r²SCAN gives hexagonal CePH in #194 a nearest neighbours (Ce–H) of 2.27 Å and a nearest neighbours (Ce–P) of 2.91 Å.

r²SCAN gives tetragonal HfNiPd2 in #123 a permittivity at 633 nm (ε1) of 28 and a permittivity at 633 nm (ε2) of 49.